* monoclinic HfTi2NiPd3As4 (space group Pm, monoclinic): r2SCAN volume per atom 16.5 Å³/atom
* orthorhombic Cs4I3Cl (space group Cmmm, orthorhombic): r2SCAN+rVV10 hull distance 57 meV atom⁻¹, cohesive energy Ec 2.98 eV atom⁻¹, density 3.74 g/cc, formation energy per atom including spin-orbit coupling -1.870 eV atom⁻¹
* hexagonal scandium monoselenide (space group P63/mmc, hexagonal): r2SCAN 11 component of the elastic stiffness tensor in Voigt notation 148 GPa, 12 component of the elastic stiffness tensor in Voigt notation 50.5 GPa, 13 component of the elastic stiffness tensor in Voigt notation 50.8 GPa, 33 component of the elastic stiffness tensor in Voigt notation 149 GPa, 44 component of the elastic stiffness tensor in Voigt notation 39.7 GPa
* monoclinic CsTlPuTe3 (space group P21/m, monoclinic): r2SCAN+rVV10 cesium 5p occupation number per atom 6.0, band center ε_5p − EF of occupied Cs states -8.82 eV, thallium 6s occupation number per atom 1.6, band center ε_6s − EF of occupied Tl states -5.36 eV, thallium 6p occupation number per atom 1.5, plutonium 6d occupation number per atom 2.3